DFT results

Within r²SCAN, Y5MgCo2 (space group Immm, orthorhombic) is found to have a closest Y–Co contact distance of 2.71 Å and a closest Y–Mg contact distance of 3.52 Å.
C17H17N3O4 (space group P1, triclinic) was studied in r2SCAN+rVV10, where its closest H–N contact distance equals 1.02 Å, its closest H–O contact distance equals 1.04 Å, its closest C–H contact distance equals 1.08 Å, its closest C–O contact distance equals 1.23 Å, its shortest N–N distance equals 1.32 Å and its closest C–N contact distance equals 1.35 Å.
YMgCrS4 (space group Imma, orthorhombic) was studied in r²SCAN, where its closest Mg–S contact distance equals 2.42 Å, its closest Cr–S contact distance equals 2.45 Å and its closest Y–S contact distance equals 2.68 Å.
Within r2SCAN+rVV10, NaSr2InCl6 (space group R3, rhombohedral) is found to have a closest Na–Cl contact distance of 2.82 Å, a closest Sr–Cl contact distance of 2.85 Å and a closest In–Cl contact distance of 3.06 Å.
Within r2SCAN+rVV10, CsRbSiTeSe2 (space group C2/m) is found to have a closest Si–Se contact distance of 2.22 Å, a closest Si–Te contact distance of 2.46 Å, a closest Rb–Se contact distance of 3.41 Å and a closest Cs–Se contact distance of 3.61 Å.
Na4HgP2 (space group R-3m) was studied in r2SCAN+rVV10, where its closest Hg–P contact distance equals 2.38 Å and its closest Na–P contact distance equals 2.87 Å.
Within r2SCAN+rVV10, FrCeAgS3 (space group Cmcm, orthorhombic) is found to have a closest Ag–S contact distance of 2.48 Å, a closest Ce–S contact distance of 2.76 Å and a closest Fr–S contact distance of 3.55 Å.
Within r²SCAN, Sc5RhAg4 (space group P4/mmm, tetragonal) is found to have a closest Sc–Rh contact distance of 2.82 Å and a closest Sc–Ag contact distance of 2.93 Å.
ordered Rb0.5Na0.5ZnSb (space group P-3m1, trigonal) was studied in r2SCAN+rVV10, where its closest Zn–Sb contact distance equals 2.60 Å, its closest Na–Zn contact distance equals 3.27 Å and its closest Rb–Sb contact distance equals 3.77 Å.
IrCu6Zn10 (space group P-31m, trigonal) was studied in r²SCAN, where its closest Cu–Zn contact distance equals 2.47 Å, its shortest Zn–Zn distance equals 2.52 Å and its closest Ir–Zn contact distance equals 2.61 Å.
CoCu7 (space group Fm-3m) was studied in r²SCAN, where its closest Co–Cu contact distance equals 2.53 Å and its shortest Cu–Cu distance equals 2.53 Å.
Within r²SCAN, Ba2ScTeO6 (space group Fm-3m) is found to have a closest Te–O contact distance of 2.06 Å, a closest Sc–O contact distance of 2.11 Å and a closest Ba–O contact distance of 2.94 Å.